Task: estimate the r2SCAN result for hexagonal Fe₅La (space group P6/mmm).
Answer: density 7.298 g/cm³, mean distance to the nearest neighbour 2.581 Å, lattice constant a 5.290 Å, lattice constant c 3.925 Å and mean distance from the Fe site to its first shell of neighbours 2.540 Å

Task: estimate the PBE result for trigonal TiHfSbP (space group P3m1) (P3m1 site ordering, fraction of unlike pairs = 25%).
Answer: density 8.095 g/cm³, mean distance to the nearest neighbour 2.592 Å, lattice constant a 3.729 Å and lattice constant c 25.83 Å

Q: What does PBE give for rhombohedral MoTaC₂ (space group R3̄m)?
A: The density is 11.53 g/cm³, the mean distance to the nearest neighbour is 2.213 Å, the lattice constant a is 3.135 Å, the lattice constant c is 15.27 Å and the mean distance from the Mo site to its 6 nearest neighbours is 2.212 Å.

Task: estimate the PBEsol result for YGaAl2N4 (space group P-42m).
Answer: density 4.505 g/cm³, mean distance to the nearest neighbour 1.970 Å, lattice constant a 4.601 Å, lattice constant c 4.679 Å and mean distance from the Y site to its 4 nearest neighbours 2.172 Å

Q: What does PBE give for rhombohedral GaTlZnO₄ (space group R3m)?
A: The density is 7.508 g/cm³, the mean distance to the nearest neighbour is 2.024 Å, the lattice constant a is 3.429 Å, the lattice constant c is 26.29 Å and the mean distance from the Ga site to its 5 nearest neighbours is 1.975 Å.

Task: estimate the rev-vdW-DF2 result for WMo2VSe8 (space group Pmm2).
Answer: density 7.202 g/cm³, mean distance to the nearest neighbour 2.520 Å, lattice constant a 3.306 Å, lattice constant b 12.87 Å, lattice constant c 5.737 Å and mean distance from the Se site to its 3 nearest neighbours 2.527 Å

Task: estimate the PBEsol result for monoclinic V₄ZrHfN₆ (space group C2/m).
Answer: density 8.002 g/cm³, mean distance to the nearest neighbour 2.031 Å, lattice constant a 9.589 Å, lattice constant b 4.253 Å, lattice constant c 5.979 Å and β of the conventional cell 108.4 °

Task: estimate the PBE result for cubic Sn₂SSe (space group Fd3̄m).
Answer: density 5.495 g/cm³, mean distance to the nearest neighbour 2.955 Å and lattice constant a 11.90 Å

Task: estimate the PBEsol result for orthorhombic NiMnF₄ (space group Cmmm).
Answer: density 4.462 g/cm³, mean distance to the nearest neighbour 2.017 Å, lattice constant a 6.672 Å, lattice constant b 6.722 Å, lattice constant c 3.147 Å and mean distance from the Ni site to its 6 nearest neighbours 2.021 Å

Task: estimate the PBE result for LuF3 (space group P-3m1) (-3.6% uniaxial strain along [0001]).
Answer: density 7.183 g/cm³ and mean transverse strain 0.362 %
Experimentally, unstrained LuF3 (orthorhombic, Pnma) has a density of 8.29 g/cm³.

Q: What does PBE+D3(BJ) give for Ti3ZrSe6Te2 (space group Pm)?
A: The density is 5.868 g/cm³, the mean distance to the nearest neighbour is 2.594 Å, the lattice constant a is 6.240 Å, the lattice constant b is 3.581 Å, the lattice constant c is 12.21 Å and the β of the conventional cell is 90.08 °.

Q: What does PBE+D3(BJ) give for monoclinic MoWSe₄ (space group Pm)?
A: The density is 8.168 g/cm³, the mean distance to the nearest neighbour is 2.540 Å, the lattice constant a is 5.912 Å, the lattice constant b is 3.276 Å, the lattice constant c is 12.51 Å and the β of the conventional cell is 90.01 °.

Q: What does PBE give for tetragonal ZrHfSr₂O₆ (space group P4/mmm)?
A: The density is 6.254 g/cm³, the mean distance to the nearest neighbour is 2.245 Å, the lattice constant a is 5.879 Å, the lattice constant c is 4.156 Å and the mean distance from the Sr site to its 12 nearest neighbours is 2.939 Å.

Q: What does PBE give for rhombohedral BiNaH₆ (space group R3̄) ((0001) biaxial strain, ε = +1.5%)?
A: The density is 3.486 g/cm³, the mean distance to the nearest neighbour is 1.961 Å, the shortest distance from Bi to its first shell of neighbours is 1.913 Å and the longest distance from Bi to its first shell of neighbours is 1.913 Å.

Task: estimate the PBE result for fcc Nb.
Answer: density 8.255 g/cm³, mean distance to the nearest neighbour 2.979 Å, lattice constant a 4.212 Å and mean distance from the Nb site to its 12 nearest neighbours 2.979 Å
In experiments on Nb (Im-3m), the density is 8.5 g/cm³ (298 K, rounded value).

Task: estimate the PBEsol result for tetragonal NbHfMg₂O₆ (space group P4/mmm).
Answer: density 5.369 g/cm³, mean distance to the nearest neighbour 2.139 Å, lattice constant a 4.010 Å, lattice constant c 8.002 Å and mean distance from the Mg site to its 12 nearest neighbours 2.836 Å

Q: What does PBEsol give for orthorhombic VMnBa₂O₆ (space group Pmm2)?
A: The density is 6.552 g/cm³, the mean distance to the nearest neighbour is 2.049 Å, the lattice constant a is 3.915 Å, the lattice constant b is 7.723 Å, the lattice constant c is 3.994 Å and the mean distance from the Mn site to its 6 nearest neighbours is 1.989 Å.

Task: estimate the PBEsol result for trigonal PbCdSeTe (space group P3m1).
Answer: density 5.954 g/cm³, mean distance to the nearest neighbour 2.756 Å, lattice constant a 4.653 Å and mean distance from the Pb site to its 4 nearest neighbours 2.974 Å

Task: estimate the rev-vdW-DF2 result for rhombohedral TiSiCSn (space group R3m).
Answer: density 5.257 g/cm³, mean distance to the nearest neighbour 2.172 Å, lattice constant a 3.104 Å, lattice constant c 23.48 Å and mean distance from the Ti site to its first shell of neighbours 2.657 Å

Task: estimate the PBEsol result for cubic BiCuK₂I₆ (space group Fm3̄m).
Answer: density 4.707 g/cm³, mean distance to the nearest neighbour 3.062 Å, lattice constant a 11.62 Å and mean distance from the Cu site to its 6 nearest neighbours 2.764 Å

Task: estimate the PBE result for trigonal Ce₂S₂Te (space group P3̄m1).
Answer: density 5.450 g/cm³, mean distance to the nearest neighbour 2.901 Å, lattice constant a 4.647 Å, lattice constant c 7.690 Å and mean distance from the Ce site to its 4 nearest neighbours 2.801 Å

Task: estimate the PBE result for monoclinic Sn₂Ba₂N₃F₃ (space group Cm).
Answer: density 5.851 g/cm³, mean distance to the nearest neighbour 2.277 Å, lattice constant a 6.095 Å, lattice constant b 6.095 Å, lattice constant c 9.337 Å and β of the conventional cell 90.04 °

Task: estimate the PBEsol result for cubic RuMoWTa (space group F4̄3m) ((001) biaxial strain, ε = +3%).
Answer: density 14.59 g/cm³, mean distance to the nearest neighbour 2.751 Å, shortest distance from Ta to its first shell of neighbours 2.751 Å, longest distance from Ta to its first shell of neighbours 2.751 Å and strain normal to the (001) plane -2.348 %

Task: estimate the PBEsol result for FeCoPt2 (space group Fm-3m) (remark: not the ground state).
Answer: density 15.73 g/cm³, mean distance to the nearest neighbour 2.587 Å, lattice constant a 5.973 Å and mean distance from the Pt site to its 8 nearest neighbours 2.587 Å

Task: estimate the PBEsol result for rock-salt GaP (space group Fm-3m).
Answer: density 5.080 g/cm³, mean distance to the nearest neighbour 2.544 Å, lattice constant a 5.087 Å and shortest distance from Ga to another atom 2.544 Å
In experiments on GaP (cubic, F-43m), the density is 4.138 g/cm³ (300 K).

Task: estimate the r2SCAN result for hexagonal SnAl₂CdO₆ (space group P6̄m2).
Answer: density 5.164 g/cm³, mean distance to the nearest neighbour 1.985 Å, lattice constant a 3.357 Å, lattice constant c 12.56 Å and mean distance from the Al site to its 6 nearest neighbours 2.132 Å

Task: estimate the PBEsol result for cubic AlCu₂Ag (space group F4̄3m).
Answer: density 8.075 g/cm³, mean distance to the nearest neighbour 2.596 Å, lattice constant a 5.995 Å and mean distance from the Al site to its 8 nearest neighbours 2.596 Å

Q: What does PBE+D3(BJ) give for Sn2SSe3 (space group P-3m1) (P-3m1 order with 12% unlike pairs)?
A: The density is 5.678 g/cm³, the mean distance to the nearest neighbour is 2.688 Å, the lattice constant a is 3.800 Å and the lattice constant c is 23.68 Å.

Q: What does PBEsol give for B2 TiRh (space group Pm-3m)?
A: The density is 8.594 g/cm³, the mean distance to the nearest neighbour is 2.665 Å, the lattice constant a is 3.077 Å and the shortest distance from Rh to another atom is 2.665 Å.
In experiments on it, a = 3.126 Å (CsCl type, 1273 K, X-ray diffraction). In experiments on TiRh (phase not stated), the density is 8.31 g/cm³.

Q: What does PBEsol give for tetragonal Nb₂SrBaO₆ (space group P4/mmm)?
A: The density is 6.366 g/cm³, the lattice constant a is 4.044 Å and the mean distance from the Nb site to its 6 nearest neighbours is 2.022 Å.

Q: What does PBE give for NiAs-type CoAs?
A: The density is 8.067 g/cm³, the mean distance to the nearest neighbour is 2.408 Å, the lattice constant a is 3.559 Å, the lattice constant c is 5.024 Å and the mean distance from the Co site to its 8 nearest neighbours is 2.434 Å.
As measured, CoAs (orthorhombic, Pnma) has a density of 8.22 g/cm³ (298 K).

Q: What does PBE give for cubic In₃AlN₄ (space group P4̄3m)?
A: The density is 6.108 g/cm³, the mean distance to the nearest neighbour is 2.025 Å, the lattice constant a is 4.880 Å and the mean distance from the N site to its 4 nearest neighbours is 2.118 Å.